Li2PbGeS4 [I-42m] by r2SCAN+rVV10 => density 4.25 g/cm³, energy above competing phases -20 meV/atom, cohesive energy 3.80 eV/atom [experiment: density = 4.244 g/cm³ (tetragonal, 173 K, calculated from X-ray cell)]
SbTeSe4 [#10], (001) slab by optB86b-vdW => surface energy 0.21 J/m²
NbW2MoB4 (niobium tungsten molybdenum boride) [#38] by r2SCAN => energy of formation -0.54 eV per atom
Hf4TaN4 (hafnium tantalum nitride) [#87], pair: Hf Ta by PET-MAD scaled to r2SCAN, in a cluster expansion on structures that the potential relaxed and DFT didn't (remark: or higher) => temperature of full disorder by a learned potential's cluster expansion, scaled to DFT 4000 K
chalcopyrite cadmium silicon arsenide by PBEsol => bulk modulus 67 GPa
Ti2MoC2 (titanium molybdenum carbide) [#12] by r2SCAN => net moment 0.00 μB per atom
HgNi2O4 (mercury nickel oxide) [#141] by r2SCAN+U+rVV10 => largest atomic moment 1.04 μB, magnetisation 0.00 T, lead of parallel spins over the best other order -4 meV per magnetic atom
Ca-Sn-Bi compound Ca5Sn2Bi [#140] by r2SCAN+rVV10 => energy of formation -0.87 eV per atom
Ba6ZrNb4O18 [R-3m], (0001) surface by r2SCAN => surface energy 0.65 J/m²
Mg2CdS3 (magnesium cadmium sulfide) [#43] by r2SCAN => bulk modulus 60 GPa
BeCdSn2As4 (beryllium cadmium tin arsenide) [#121], (001) slab by r2SCAN+rVV10 => surface energy 0.87 J/m²
Ni5GeAs [P4/mmm], (001) surface, sites: 1 by RPA, on RPBE's structures => adsorption energy of H in the RPA -0.62 eV, adsorption energy of N in the RPA -0.45 eV, adsorption energy of H less that of N in the RPA -0.17 eV